Calculated properties

## RbMo3Te3(21-30) surface in P6_3/m
r2SCAN+rVV10 results
work function: 3.59 eV

## orthorhombic bismuth metasilicate(310) surface in Cmc2_1
r2SCAN+rVV10 results
surface energy: 0.88 J/m²

## Al2AsSe in P4/mmm
DFT (r2SCAN) results
formation energy: -0.43 eV per atom

## CaGa4O7 in C2/c
DFT (r2SCAN) results
density: 4.41 g/cm³
energy above competing phases: -2 meV/atom
cohesive energy: 5.08 eV/atom

## Ag2ZnF4 in Pbam
G₀W₀@r2SCAN (with r2SCAN's spin-orbit coupling added) results
calculated least direct gap by G0W0 with spin-orbit coupling: 3.44 eV
calculated excess of the least direct gap over the band gap by G0W0 with spin-orbit coupling: 0.23 eV

## Cu2BeSiTe4 in I-42m
hybrid DFT (HSE06) results
net magnetic moment: 0.00 μB per atom

## Hf3Al3C5 in P6_3/mmc, neutral C vacancy defect (VC)
DFT (r2SCAN) results
change of the net moment by a vacancy: 0.00 μB

## YFe in R-3m
r2SCAN+rVV10 results
net magnetic moment: 0.77 μB per atom

## Cu2CdSnSeS3 in Cm, interstitial Fe atom (Fe_i)
the study of a defect (r2SCAN, against HSE06's band edges) results
defect's formation energy in mid-gap, under the growth that favours it: 2.07 eV
interstitial's formation energy in mid-gap, from its element: 1.57 eV

## Ba7PbNb16O48 in Fmm2
r2SCANh results
calculated band gap: 3.42 eV

## YAg16Ga8Al7Se32 in I-4
HSEsol results
volume: 24.4 Å³ per atom

## DyAgTe2 in P-42_1m
hybrid DFT (HSE06) results
remark: 4f levels left out
calculated least direct gap: 1.49 eV